Calculated properties

According to PBEsol on r2SCAN+rVV10 geometries, a vacuum-separated HfO2 (010) slab containing 4 cation planes and constructed from the non-centrosymmetric orthorhombic structure (space group Pca2_1) (polar axis c, with 2 H2O taken up on each face per 26 Å² cell) (remark: not checked against measurements; sensitive to the arrangement of H) has a magnitude of the difference between its faces' vacuum levels of 0.00 eV.

At the PBEsol on r2SCAN+rVV10 geometries level, an unsupported 2-cation-layer Hf0.5Zr0.5O2 (111) slab cleaved from the monoclinic P21/c phase (Hf and Zr in alternate planes, with 4 H2O taken up on each face per 49 Å² cell) (remark: not checked against measurements; sensitive to the arrangement of H) shows a magnitude of the difference between its faces' vacuum levels of 0.16 eV.

At the r2SCAN+rVV10 level, an unsupported 6-cation-layer ZrO2 (001) slab cleaved from the monoclinic P21/c phase (with 1 H2O taken up on each face per 27 Å² cell) (remark: not checked against measurements; sensitive to the arrangement of H) shows a magnitude of the difference between its faces' vacuum levels of 0.00 eV and a change in ionisation energy from the bare film (from the bulk band edge, mean of both faces) of -0.55 eV.